Simulation summary

Crystal & Symmetry & Case & Theory & Volume per atom [Å3/atom] \\
\hline
LaIn$_3$Cu$_4$O$_8$ & R-3m, #166 & - & PBEsol & 14.7 \\
NiCuAl$_2$ & P-6m2, #187 & - & r2SCAN & 12.7 \\
Hf$_3$S$_4$Te$_2$ & C2/m, #12 & ε$_{biax}$ = +1% in the (100) plane & rVV10 & 27.1 \\
Mg$_4$ZnCdO$_6$ & C2/m, #12 & - & PBEsol & 10.0 \\